Computed values

Crystal & System & Theory & Remark & TS distance between the Si and C atoms that become bonded [Å] & TS distance between the Cl and C atoms that become bonded [Å] & TS bond length of the Si–Cl bond that is cleaved [Å] & Lower bound on ν$_{imag}$ at the transition state [1/cm] \\
\hline
otherwise H-covered 4H-SiC(000-1) & reaction SiH3Cl(g) → SiH3* + Cl* (dissociative adsorption) at two neighbouring top atoms (bare C and bare C), 0.98 nm² cell & r2SCAN+rVV10 & its electronic state is in doubt & 2.26 & 3.31 & 2.08 & 257 \\